According to r²SCAN, MgCuZnCdSe4 in I-4, no. 82 has a cell parameter a of 5.823 Å, a c lattice constant of 11.52 Å, a theoretical density of 4.944 g/cc, a mean nearest-neighbour distance of 2.459 Å, a shortest Se–X distance (X in the first shell) of 2.402 Å and a maximum first-shell bond length around selenium of 2.638 Å.

At the HSE level, ordered CsCl0.2I0.8 in Immm, no. 71 shows a cell parameter a of 5.383 Å, a b-axis length of 7.708 Å, a c lattice constant of 27.19 Å, a theoretical density of 3.555 g/cc, a mean nearest-neighbour distance of 3.771 Å and an avg. distance from Cs to its 6 NNs of 3.839 Å.

According to HSE06+D3, N in Cmcm (+1.5% uniaxial strain along [010]) (remark: doubtful: two programs disagree under rev-vdW-DF2) has a cell parameter a of 4.641 Å and a b-axis length of 6.257 Å.

At the r²SCAN level, FrRb2I2Br in Cm shows a cell parameter a of 27.39 Å, a b-axis length of 5.229 Å, a c lattice constant of 9.063 Å, a theoretical density of 3.946 g/cc, a mean nearest-neighbour distance of 3.632 Å and a β (conventional cell) of 109.3 °.

In experiments on unstrained TaS2 (3R, R3m), a = 3.32, c = 17.9 Å. In experiments on unstrained TaS2 (trigonal), the density is 7.1 g/cm³ (powder, pyknometric). At the r2SCAN+D3(BJ) level, 3R-tantalum disulfide (-2% biaxial strain parallel to (0001)) shows a cell parameter a of 3.253 Å, a c lattice constant of 18.40 Å, a theoretical density of 7.242 g/cc, a mean nearest-neighbour distance of 2.449 Å, a shortest S–X distance (X in the first shell) of 2.448 Å and a maximum first-shell bond length around sulfur of 2.450 Å.

According to r²SCAN, Re3Si4 (rhenium silicide) in I4/mmm, no. 139 (under 8 GPa pressure) has a cell parameter a of 3.028 Å, a c lattice constant of 19.30 Å, a theoretical density of 12.59 g/cc, a mean nearest-neighbour distance of 2.501 Å, a shortest Si–X distance (X in the first shell) of 2.455 Å and a maximum first-shell bond length around silicon of 3.028 Å.

At the r²SCAN level, intermetallic V2Ni4Al3Ga3 in I4/mmm, no. 139 shows a cell parameter a of 3.851 Å, a c lattice constant of 20.23 Å, a theoretical density of 6.938 g/cc and a mean nearest-neighbour distance of 2.516 Å.

At the r²SCAN level, intermetallic V3Cr in P4/mmm, no. 123 shows a cell parameter a of 2.928 Å, a c lattice constant of 5.925 Å, a theoretical density of 6.697 g/cc and a mean nearest-neighbour distance of 2.529 Å.